{"compound": "gas-phase dissociative electron attachment e⁻ + SbCl2(OEt) → SbCl2⁻ + OEt", "method": "r²SCAN-D4//ωB97X-D3(BJ)", "remark": "not checked against measurements; a ground state's spin is unsure; a structure keeps a stray imaginary mode", "thermochemical threshold energy at 0 K [eV]": 1.19}
{"compound": "the gas-phase dissociative ionization e⁻ + MoF5(SMe) → MoF4(SMe)⁺ + F + 2 e⁻", "method": "r²SCAN-D4//ωB97X-D3(BJ)", "remark": "not checked against measurements", "thermochemical threshold energy at 0 K [eV]": 12.43}
{"compound": "reaction Sn(SH)(g) + e⁻ → Sn⁺(g) + SH(g) + 2e⁻", "method": "r²SCAN-D4//ωB97X-D3(BJ)", "remark": "not checked against measurements", "thermochemical threshold energy at 0 K [eV]": 10.30}
{"compound": "the gas-phase dissociative electron attachment e⁻ + HfF3(OH) → HfF2(OH)⁻ + F", "method": "ωB97M-V//ωB97X-D3(BJ)", "remark": "not checked against measurements", "thermochemical threshold energy at 0 K [eV]": 6.01}